Q: What does DD-PBE0 on HSE06 geometries give for Se incorporated on the O sublattice in wurtzite ZnO (spin-1/2 center with charge +1 and roughly C1 symmetry)?
A: The combined contribution of all oxygen atoms to the net spin magnetisation is 0.36 electrons, the combined contribution of all selenium atoms to the net spin magnetisation is 0.52 electrons and the combined contribution of all zinc atoms to the net spin magnetisation is 0.11 electrons.

Task: estimate the rev-vdW-DF2 result for Al(CH3CH(CH3)O)(C2H5) adsorbed on Al-terminated Al3Ti(110).
Answer: C-O bond length of the adsorbed species 1.46 Å

Task: estimate the HSE06 ΔSCF on r²SCAN+rVV10 geometries result for an Al atom (bonded to 4 C; one of 2 alike) of gaseous trimethylaluminium dimer (Al2Me6) (single molecule in vacuum) (remark: its lab check passed, but lacked some of these elements; its calibration, in a metal, may not carry over).
Answer: Al 2p3/2 ionization potential (IP, relative to vacuum, aligned to one experimental line) 78.91 eV

Task: estimate the DD-r²SCAN result for Ge on Mg's site in MgO in Fm-3m (in its lowest form at each charge) (remark: not checked against measurements).
Answer: (0/2+) transition level above the valence band 5.55 eV, pressure coefficient of ε(+2/0) − EV 28 meV/GPa and d[EC − ε(+2/0)]/dP 37 meV/GPa

Q: What does PBEsol on r²SCAN geometries give for substitutional Mo on the Al sublattice at an anti-phase boundary on (110) in Al1 Ru1 in No. 221 (fault vector 1/2[1-11], slid laterally off the ideal configuration) (remark: not checked against measurements)?
A: The ΔE_seg (site adjacent to the fault plane, nearest position, negative = segregation favored) is 0.067 eV and the E_seg at the most stable site near the fault, negative for binding is 0.024 eV.

Task: estimate the r²SCAN result for the complex formed by Mg incorporated on the Zn sublattice and an O interstitial in Ga1 In1 O4 Zn1 in No. 10 (cations ordered, energetically most favourable configuration at each charge) (remark: the pair may not be bound; not checked against measurements).
Answer: (2−/0) transition level above the valence band 1.62 eV, pressure coefficient of ε(0/-2) − EV -11 meV/GPa and d[EC − ε(0/-2)]/dP 31 meV/GPa

Task: estimate the r²SCAN result for polar o-HfO2 with 6.25% of the cations replaced by Sr and 3.12% of the O sites left vacant as compensation ((001) layer strained biaxially by +2%, random alloy modelled by a single Hf30Sr2O62 SQS, no domain walls, long axis as 1 and polarization direction as 3, fluorite taken as the nonpolar reference) (remark: not checked against measurements).
Answer: C11 182 GPa, C22 320 GPa, C33 327 GPa, C23 90 GPa, C13 49 GPa and C12 44 GPa

Q: What does DD-r²SCAN + one-dimensional multiphonon theory with HSE06 coupling give for a Si interstitial in 4H-SiC in No. 186 (total magnetization (μB): 1 for q = -1, 0 for q = -2) (remark: one charge is never the lowest (negative U); the carrier changes its orbital on the way; such values missed their lab check badly, and real capture can be far faster)?
A: The σn (direct multiphonon, 300 K, q = -1) is 8.2e-17 cm².

Q: What does transition-state theory on r²SCAN+rVV10 give for one CO molecule in amorphous SiOCN with 11 at.% H (Si40O40N18C10H14 model) (at one cell's bottleneck, in a ring of 8 Si, 1 C, 2 N and 5 O atoms, centred 2.18 Å from the nearest atom of the undisturbed glass, closest contact C to H 2.36 Å) (remark: not checked against measurements; the glass is a bond-switching model; for the intact gas, which may also react with the glass; uncertain by an order of magnitude or more; a real film may be far more permeable)?
A: The cell-specific log10 permeability (mol/(m s Pa), dilute gas, T = 25 °C) is -19.9, the cell-specific log10 permeability (mol/(m s Pa), dilute gas, T = 200 °C) is -18.2 and the cell-specific log10 permeability (mol/(m s Pa), dilute gas, T = 400 °C) is -17.3.

Q: What does PBE0-D3(BJ) give for gaseous Ta(O)Et3?
A: The Ta-L bond length (L bound through O) is 1.708 Å, the Ta-L bond length (L bound through C) is 2.144 Å, the intrinsic atomic orbital charge on the central Ta is 1.55 e and the Bader charge of the central Ta atom is 2.42 e.

Task: estimate the r²SCAN result for a Zn atom (neighbours O at 1.94, 1.95, 1.96 and 2.21 Å; H at 1.78 Å; nearest metal Zn at 2.96 Å; 1.78 Å from the defect) at interstitial H (charge 0; as H on metal; nearest metals Zn at 1.8 Å, Zn at 1.8 Å, In at 2.1 Å, Zn at 2.9 Å and In at 3.5 Å) in amorphous In-Ga-Zn oxide (In:Ga:Zn = 5:1:6) (remark: a learned potential made the glass; the structure isn't a minimum in HSE06; the isotropic part lacks core polarization; this form is never the stable one in HSE06).
Answer: zinc-67 isotropic hyperfine constant -25.5 MHz, principal value of A(⁶⁷Zn) with the smallest magnitude -17.3 MHz, intermediate-magnitude principal component of the zinc-67 hyperfine interaction -22.0 MHz and ⁶⁷Zn hyperfine principal value (largest in magnitude) -37.1 MHz

Q: What does PBE0-D3(BJ)//ωB97X-D3(BJ) give for RuF(OH)(g) dissociating to RuF(g) and OH(g) (remark: not checked against measurements)?
A: The D_0 is 4.07 eV.

Q: What does r²SCAN+rVV10 give for the etch step *RhCl2 + *Cl → RhCl3(g) (the Rh is an adatom, and takes Cl from the terrace) on Rh(111) with 4.0 Cl/nm² on the terrace (surface unit cell of 0.99 nm²) (remark: r2SCAN+rVV10's magnetism here may be an artefact; the open-shell product is less sure)?
A: The ΔZPE of reaction with the products at infinite separation is -0.03 eV.

Q: What does r²SCAN give for the γ-line for a rigid shift of 1/2[1-10] on the (110) plane of Ru in No. 225 (remark: not checked against measurements)?
A: The γus (normal relaxation only) is 1436 mJ/m², the fractional slip displacement at the energy maximum, relaxed only along the plane normal is 0.5 and the peak restoring shear stress from the GSFE curve, normal-only relaxation is 18.60 GPa.

Task: estimate the RPBE//rev-vdW-DF2 result for the reaction CH2CCH* + O* → CHCCH* + OH* on the Mo(321) surface.
Answer: activation barrier from reactants adsorbed at infinite separation 1.57 eV

Task: estimate the transition-state theory on optB88-vdW//r²SCAN+rVV10 result for the reaction Ru(tmm)(CO)3 → Ru(tmm)(CO)2* + CO (Ru(tmm)(CO)3 = tricarbonyl(trimethylenemethane)ruthenium) at a full inhibitor layer of methanesulfonic acid (bound by MeSO3H + OH* → CH3SO3* + H2O; 3.4 per nm²) on amorphous SiO2 surface bearing 4.1 OH groups per nm² (surface cell area 1.45 nm², p = 10 Pa) (remark: not checked against measurements; from a constrained structure, not a true saddle; one patch of a glass that a learned potential made; the constraint may raise the top; the slab has a lower form; with estimated vibrations).
Answer: base-10 logarithm of the per-site net rate in s⁻¹ at 150 °C, assuming no competing reactions -30.6, base-10 logarithm of the per-site net rate in s⁻¹ at 250 °C, assuming no competing reactions -25.1 and base-10 logarithm of the per-site net rate in s⁻¹ at 350 °C, assuming no competing reactions -21.3

Task: estimate the r²SCAN+rVV10 result for ZnMe2 adsorbed on bare Ir(111) (coverage 0.98 per nm², reacted: split into ZnCH3 (on Ir) and CH3 (on Ir), 1 Zn-C bond opened) (remark: this method missed its lab check).
Answer: energy change on reactive adsorption of the gas-phase molecule (negative if exothermic) -2.38 eV

Task: estimate the RPBE//r²SCAN+rVV10 result for the removal of one surface atom as CuCl2(g) on initially bare Cu(110), after adsorbing 16.7 Cl per nm² (0.72 nm² cell) (remark: not checked against measurements; a rebuilt layer, which a real surface needn't reach; an upper bound).
Answer: minimum removal energy over the sites sampled, any ligands coming from the surface 0.82 eV

Q: What does r²SCAN+rVV10 give for the reaction H2(g) + C2H5* → H* + C2H6(g) (exchange with a surface group; the molecule's H atom bonds to the surface group's C atom, and the rest of the molecule stays on the surface) at a surface Ga atom on otherwise adsorbate-free GaN(11-20) surface (N-H at a neighbouring site, 1.14 nm² periodic surface cell)?
A: The ZPE shift of the forward reaction barrier, from the adsorbed state is -0.01 eV, the ZPE correction to the transition state energy, referenced to the separated reactants is 0.08 eV, the zero-point vibrational energy (ZPVE) correction to the adsorption energy of the reactant before it reacts is 0.09 eV and the zero-point vibrational contribution to the energy of reaction, from isolated reactants to isolated products is 0.19 eV.

Task: estimate the transition-state theory on r²SCAN+rVV10 result for the reaction [C4H9O3P]H* + MoCl5 → [C4H9O3P]MoCl4* + HCl at a full inhibitor layer of butylphosphonic acid (bound by BuPO3H2 + OH* → PC4H10O3* + H2O; 5.6 per nm²) on Cu2O(100) with 5.6 bridging OH per nm² (a model of copper's native oxide) (1.43 nm² cell, gas at 10 Pa) (remark: not checked against measurements; from a constrained structure, not a true saddle; the adsorbed precursor is ionized, so this holds only at about one per cell; with estimated vibrations).
Answer: Arrhenius parameter Ea for the rate constant from the adsorbed state at 400 °C 4.60 eV, log10 A (s⁻¹), reaction from the adsorbed state, 400 °C 13.1 and log k (base 10, k in s⁻¹) for the surface reaction from the adsorbed state at 400 °C -21.3

Task: estimate the ωB97M-V//ωB97X-D3(BJ) result for the gas-phase electron-impact dissociative ionization e + Fe(CO)4(NH3) → Fe(CO)4⁺ + NH3 + 2e (remark: not checked against measurements; far from the other functionals; the double hybrid and the other functionals disagree; a ground state's spin is unsure).
Answer: thermodynamic energy threshold E_thr at 0 K 7.83 eV

Q: What does B3LYP-D4/C-PCM give for the fifth intermediate in the aqueous cleavage of the Si-N bond of Si(NH2)3-NHSiH3 (a cluster model of silicon nitride) by H2SO4 (3 further explicit waters, etchant at 1 mol/L, its parts already together, associative path; at this point: adduct)?
A: The silicon–nitrogen separation along the bond to the leaving group is 1.922 Å.

Task: estimate the RPBE on rescaled r²SCAN geometries result for a free-standing 0.43 nm thick (110) film of Al3Sc in Pm-3m (3 atomic layers, both faces Al-terminated, 300 K, current along [001]) (remark: not checked against measurements; functionals differ widely on its moments).
Answer: ballistic electrical conductance per unit width with a rigid -0.2 eV shift of the Fermi level 3.83 G₀/nm, ballistic electrical conductance per unit width with a rigid -0.1 eV shift of the Fermi level 4.35 G₀/nm, ballistic electrical conductance per unit width with a rigid +0.1 eV shift of the Fermi level 4.06 G₀/nm and ballistic electrical conductance per unit width with a rigid +0.2 eV shift of the Fermi level 3.84 G₀/nm

Task: estimate the r²SCAN+rVV10 result for H-covered Al(110) at a coverage of 26.7 H atoms/nm², starting from the clean surface (surface unit cell of 0.90 nm²) (remark: a rebuilt layer, which a real surface needn't reach).
Answer: mean Bader charge before modification of surface Al bonded to 1 H of the added atoms 0.07 e, mean QTAIM (Bader) atomic charge of surface Al in the modified surface, 1 added H attached 0.28 e, mean Al–Al back-bond length before modification, for back bonds that stay intact, surface Al bonded to 1 of the added H 2.835 Å and average length of the unbroken Al–Al back bonds after surface modification, for surface Al atoms with 1 added H attached 2.784 Å